DFT-PBE gives monoclinic potassium titanium hafnium oxide (KTiHf2O6) (C2/m) a volume of 15.5 Å³ per atom. PBE+D3(BJ) predicts that rhombohedral antimony telluride (R-3m) has an elastic constant C44 of 38.06 GPa and a Poisson's ratio (Hill average) of 0.239. DFT-PBEsol gives Ni2AsI (R3m) a volume of 20.3 Å³ per atom. DFT-HSE06 predicts that MgSiN2 (P3m1) (+0.5% biaxial strain in the (0001) plane) has a calculated band gap of 2.68 eV. Experimentally, unstrained MgSiN2 (Pna21) has a band gap of 5.6 eV (X-ray emission and absorption). DFT-PBE gives tetragonal zirconium chromium boride (Zr2CrB2) (P4/mbm) (at the lattice parameters of Nb2CrB2) a net moment of 0.07 μB per atom. DFT-PBE predicts that monoclinic ordered PbS0.25Se0.25Te0.5 (P2/m) has a bulk modulus of 43 GPa. DFT-PBEsol gives NaTlO (P63mc) (+0.5% biaxial strain in the (0001) plane) a hole mass (harmonic mean over directions) of 1.556 m_e, an energy relative to the unstrained cell of 0.167 meV/atom and a mean in-plane stress, positive in tension of 0.444 GPa. rev-vdW-DF2 predicts that trigonal WZrS3Se (P3m1) has a volume of 20.8 Å³ per atom.